DFT results

With rev-vdW-DF2//r²SCAN+rVV10, we obtain for the reaction Hf(MeCp)2Me2 → C14H19Hf* + H* (by C-H scission; Hf(MeCp)2Me2 = dimethylbis(methylcyclopentadienyl)hafnium) at a full inhibitor layer of acetylacetone (enol) (bound by Hacac → C5H7O2* + ½ H2; 2.7 per nm²), less one molecule per cell, on clean (110) facet of W (1.48 nm² supercell) (remark: not checked against measurements) an apparent barrier (transition state vs. separated reactants) of -0.37 eV, an activation barrier from the adsorbed state of 0.86 eV, a transition-state energy difference between the inhibited and uninhibited surfaces (inhibited − uninhibited, each at its best site) of 1.70 eV and a ΔEr for forming the adsorbed products from the non-interacting reactants of -1.43 eV.
With optB88-vdW//r²SCAN+rVV10, we obtain for the reaction N-H* + Ru(PhEt)(Et-chd) → N-Ru(PhEt)(Et-chd·H)* (Ru(PhEt)(Et-chd) = (1-ethyl-1,4-cyclohexadiene)(ethylbenzene)ruthenium) on amorphous Si3N4 bearing 4.3 fluorine atoms and 4.3 NH groups per square nanometer (1.16 nm² supercell) (remark: r2SCAN+rVV10 missed its lab check on barriers; a lower path may exist; its edge-sharing tetrahedra may be unusually reactive; one patch of a glass that a learned potential made; the saddle may be that of another motion; the slab has a lower form) an apparent barrier (transition state vs. separated reactants) of 0.36 eV.
Calculations on the reaction Hf(NMe2)4 → HfC8H24N4(H)* (in which the surface's O-H bond parts, with what it took from the surface in brackets; Hf(NMe2)4 = tetrakis(dimethylamido)hafnium) at a full inhibitor layer of butyltrihydroxysilane (bound by Si(nBu)(OH)3 + OH* → SiC4H11O3* + H2O; 4.2 per nm²) on amorphous HfO2 film surface with an areal OH density of 6.7/nm² (lateral cell area 1.19 nm², under 10 Pa of gas) with transition-state theory on optB88-vdW//r²SCAN+rVV10 (remark: not checked against measurements; from a constrained structure, not a true saddle; one patch of a glass that a learned potential made; the reference layer relaxed to a lower form; the top may be a constrained point on the way into the layer; with estimated vibrations) yield a decadic logarithm of the rate coefficient in s⁻¹ for reaction out of the adsorbed state at 250 °C of -1.7.
Calculations on the reaction Si3H8 → Si2H5* + SiH3* on clean Ge(100)-p(2×2) with buckled dimers (1.28 nm² supercell) with r²SCAN+rVV10 (remark: not checked against measurements) yield a ΔEr for forming the adsorbed products from the non-interacting reactants of -2.18 eV.
Calculations on the reaction Co(CO)3(NO) → Co(CO)3(NO)* (between the inhibitors) at a full inhibitor layer of (dimethylamino)trimethylsilane (bound by SiMe3(NMe2) → SiC5H14N* + ½ H2; 1.9 per nm²) on bare Ru(0001) (1.57 nm² cell) with optB88-vdW//r²SCAN+rVV10 (remark: not checked against measurements; the inhibitors move aside, over an unknown barrier; the top may be a constrained point on the way into the layer) yield an apparent barrier (transition state vs. separated reactants) of 0.18 eV and an activation barrier from the adsorbed state of 0.67 eV.
Calculations on MoCl5 adsorbed on a full inhibitor layer of butanethiol (bound by BuSH → C4H9S* + ½ H2; 5.9 per nm²) on clean (100) facet of Cu (1.01 nm² supercell) with rev-vdW-DF2//r²SCAN+rVV10 (remark: not checked against measurements; the adsorbed precursor is ionized, so this holds only at about one per cell) yield a molecular ΔE_ads (negative for binding) of -1.13 eV.
Calculations on the reaction SiHCl3 → SiHCl2* + Cl* (with one of the surface's OH pulled off it and onto the Si, so that the unit has no bond to the surface) on amorphous Al2O3 film surface with an areal OH density of 7.2/nm² (1.11 nm² supercell) with r²SCAN+rVV10 (remark: one patch of a glass that a learned potential made; other bonds change too; the slab has a lower form) yield a Si–O separation at the saddle point for the bond that forms of 1.68 Å, a Cl–Al separation at the saddle point for the bond that forms of 3.04 Å, a dTS(Si–Cl) of the bond cleaved in the reaction of 2.71 Å and a lower bound on the magnitude of the imaginary vibrational frequency at the transition state of 78 cm⁻¹.
Calculations on the reaction Ru(PhEt)(Et-chd) → Ru(PhEt)* + Et-chd (with further changes of bonds; Ru(PhEt)(Et-chd) = (1-ethyl-1,4-cyclohexadiene)(ethylbenzene)ruthenium) on α-cristobalite SiO2(101) slab with 4.9 Si-H terminations per nm² of surface (1.63 nm² supercell) with HSE06-D3(BJ)//r²SCAN+rVV10 (remark: r2SCAN+rVV10 missed its lab check on barriers; a lower path may exist; from a constrained structure, not a true saddle) yield an activation barrier from the adsorbed state of 1.48 eV and an apparent barrier (transition state vs. separated reactants) of 0.65 eV.
Calculations on the reaction O-[C3H9Si]* + Ru(EtCp)2 → O-Ru(EtCp)* + [C3H9Si]EtCp (Ru(EtCp)2 = bis(ethylcyclopentadienyl)ruthenium) at a full inhibitor layer of (dimethylamino)trimethylsilane (bound by SiMe3(NMe2) + H* → SiC3H9* + C2H7N; 3.3 per nm²) on Si0.5Ge0.5(100), with OH on each dimer's Si and H on its Ge, on alternate sides of the row (1.22 nm² cell, gas at 10 Pa) with transition-state theory on HSE06-D3(BJ)//r²SCAN+rVV10 (remark: not checked against measurements; from a constrained structure, not a true saddle; one random arrangement of the alloy; the final products' energy is unknown; with estimated vibrations) yield a log10 of the net rate per site in s⁻¹ at 150 °C, ignoring competing reactions of -77.6, a log10 of the net rate per site in s⁻¹ at 250 °C, ignoring competing reactions of -62.9 and a log10 of the net rate per site in s⁻¹ at 350 °C, ignoring competing reactions of -53.0.
Calculations on the reaction Co(C5H5)* + H2 → CoH(C5H5)* + H* (with that H on an atom that held the fragment) on Cu2O(100) with 5.6 bridging OH per nm² (a model of copper's native oxide), carrying the product of O-H* + CoCp2 → O-Co(C5H5)* + CpH (1.43 nm² supercell) with HSE06-D3(BJ)//r²SCAN+rVV10 (remark: not checked against measurements; a spin crossing wasn't calculated; the precursor's own reaction is doubtful) yield an apparent barrier (transition state vs. separated reactants) of 0.78 eV.
Calculations on H2 adsorbed on hydroxylated monoclinic ZrO2(-111), with 4.5 bridging OH per nm², carrying the product of O-H* + Ru(PhEt)(Et-chd) → O-Ru(PhEt)(Et-chd·H)* (1.33 nm² cell) with transition-state theory on r²SCAN+rVV10 (remark: not checked against measurements) yield a molecular desorption activation energy from the local Arrhenius slope at 250 °C of 0.16 eV, a log10 of the prefactor of molecular desorption in s⁻¹ at 250 °C of 13.9, a log10[k_des,mol (s⁻¹)] at 150 °C of 12.0, a log10[k_des,mol (s⁻¹)] at 250 °C of 12.3, a log10[k_des,mol (s⁻¹)] at 350 °C of 12.6 and a log10[k_des,mol (s⁻¹)] at 450 °C of 12.7.
Calculations on the reaction MoO2Cl2 → MoOCl2* + O* at a full inhibitor layer of octylphosphonic acid (bound by OctPO3H2 → PC8H18O3* + ½ H2; 5.9 per nm²) on clean (110) facet of Mo (1.54 nm² supercell) with rev-vdW-DF2//r²SCAN+rVV10 (remark: not checked against measurements; a structure isn't fully relaxed; from a constrained structure, not a true saddle; the inhibitors move aside, over an unknown barrier) yield an apparent barrier (transition state vs. separated reactants) of 3.78 eV, an activation barrier from the adsorbed state of 4.30 eV and a transition-state energy difference between the inhibited and uninhibited surfaces (inhibited − uninhibited, each at its best site) of 8.42 eV.
With HSE06-D3(BJ)//r²SCAN+rVV10, we obtain for the reaction Si3H8 → SiH2(SiH3)* + SiH3* (opening one of the surface's Si-Si bonds) on hydrogen-terminated silicon (110) surface with one H atom on each topmost Si (1.25 nm² supercell) (remark: r2SCAN+rVV10 missed its lab check on barriers) an activation barrier from the adsorbed state of 3.04 eV and an apparent barrier (transition state vs. separated reactants) of 2.54 eV.